Calculated properties

Calculations on the substitution of F⁻ for H2O in [MnF(H2O)5]⁺ to form [MnF2(H2O)4] in aqueous solution with PBE0-D3(BJ)/SMD//B3LYP-D4 with no outer waters (remark: the same calculation in ωB97M-V/SMD missed its lab check; the method's mean absolute error on like measurements is 8.8 log units) yield a log10 of the complex formation constant at 25 °C of 10.5. With LC-ωPBE-D3(BJ)/SMD//B3LYP-D4 with no outer waters, we obtain for the aqueous equilibrium [FeCl3(H2O)2]⁻ + Cl⁻ ⇌ [FeCl4]²⁻ + 2 H2O (remark: the same calculation in ωB97M-V/SMD missed its lab check; the method's mean absolute error on like measurements is 8.8 log units) a log10 of the complex formation constant at 25 °C of 6.9. With r2SCAN-D4/SMD//B3LYP-D4 with 12 explicit outer waters, we obtain for aqueous complex formation ([Co(H2O)6]^2+ + HO2^- = [Co(HO2)(H2O)5]^+ + H2O) (ligand, in any protonation state: peroxide) (remark: the same calculation in ωB97M-V/SMD missed its lab check; the method's mean absolute error on like measurements is 1.9 log units) a log10 of the complex formation constant at 25 °C of 6.7. Calculations on aqueous complex formation ([Ni(H2O)6]^2+ + C6H5O3^- = [Ni(C6H5O3)(H2O)4]^+ + 2 H2O) (ligand, in any protonation state: maltolate) with ωB97M-V/SMD//B3LYP-D4 with 12 explicit outer waters (remark: this method missed its lab check; the method's mean absolute error on like measurements is 1.8 log units) yield a log10 of the complex formation constant at 25 °C of 9.6 and a ΔG°_rxn(25 °C) of -54.9 kJ mol⁻¹. With r2SCAN-D4/SMD//B3LYP-D4 with 12 explicit outer waters, we obtain for the aqueous equilibrium [In(H2O)6]³⁺ + C10H12N2O8⁴⁻ ⇌ [In(C10H12N2O8)(H2O)2]⁻ + 4 H2O (ligand, in any protonation state: ethylenediaminetetraacetate) (remark: the same calculation in ωB97M-V/SMD missed its lab check; the method's mean absolute error on like measurements is 1.9 log units) a log10 of the complex formation constant at 25 °C of 41.1. Calculations on [Au(H2O)4]³⁺(aq) + C2H3N3(aq) ⇌ [Au(C2H3N3)(H2O)3]³⁺(aq) + H2O (ligand, in any protonation state: 1,2,4-triazole) with PBE0-D3(BJ)/SMD//B3LYP-D4 with no outer waters (remark: the same calculation in ωB97M-V/SMD missed its lab check; the method's mean absolute error on like measurements is 8.8 log units) yield a log10 of the complex formation constant at 25 °C of 17.0. With LC-ωPBE-D3(BJ)/SMD//B3LYP-D4 with no outer waters, we obtain for Cl⁻ coordination to aqueous [CrCl3(H2O)3] forming [CrCl4(H2O)2]⁻ with loss of H2O (remark: the same calculation in ωB97M-V/SMD missed its lab check; the method's mean absolute error on like measurements is 8.8 log units) a log10 of the complex formation constant at 25 °C of 3.6. Calculations on the anation of [IrCl4(H2O)2]⁻ by Cl⁻ to [IrCl5(H2O)]²⁻ in aqueous media (leaving group H2O) with PBE0-D3(BJ)/SMD//B3LYP-D4 with 12 explicit outer waters (remark: the same calculation in ωB97M-V/SMD missed its lab check; the method's mean absolute error on like measurements is 2.2 log units) yield a log10 of the complex formation constant at 25 °C of -2.1. With ωB97M-V/SMD//B3LYP-D4 with 12 explicit outer waters, we obtain for the reaction of [Pb(NH2OH)(H2O)5]²⁺ with NH2OH in water to give [Pb(NH2OH)2(H2O)4]²⁺ and H2O (ligand, in any protonation state: hydroxylamine) (remark: this method missed its lab check; the method's mean absolute error on like measurements is 1.8 log units) a log10 of the complex formation constant at 25 °C of 0.6 and a ΔG°_rxn(25 °C) of -3.6 kJ mol⁻¹. Calculations on the conversion of [Cu(H2O)4]⁺ plus C3H4N2 to [Cu(C3H4N2)(H2O)2]⁺ plus 2 H2O in aqueous medium (ligand, in any protonation state: imidazole) with r2SCAN-D4/SMD//B3LYP-D4 with 12 explicit outer waters (remark: the same calculation in ωB97M-V/SMD missed its lab check; the method's mean absolute error on like measurements is 1.9 log units; a structure keeps a stray imaginary mode) yield a log10 of the complex formation constant at 25 °C of 6.6. With ωB97M-V/SMD//B3LYP-D4 with 12 explicit outer waters, we obtain for the formation of [In(C3H5O3)(H2O)4]²⁺ and 2 H2O from [In(H2O)6]³⁺ and C3H5O3⁻ in aqueous solution (ligand, in any protonation state: L-lactate) (remark: this method missed its lab check; the method's mean absolute error on like measurements is 1.8 log units) a log10 of the complex formation constant at 25 °C of 4.9 and a ΔG°_rxn(25 °C) of -28.1 kJ mol⁻¹. Calculations on the reaction [Sn(H2O)5]²⁺ + C2H6O7P2²⁻ ⇌ [Sn(C2H6O7P2)(H2O)2] + 3 H2O in aqueous solution (ligand, in any protonation state: 1-hydroxyethane-1,1-diphosphonate) with PBE0-D3(BJ)/SMD//B3LYP-D4 with 12 explicit outer waters (remark: the same calculation in ωB97M-V/SMD missed its lab check; the method's mean absolute error on like measurements is 2.2 log units) yield a log10 of the complex formation constant at 25 °C of 6.1.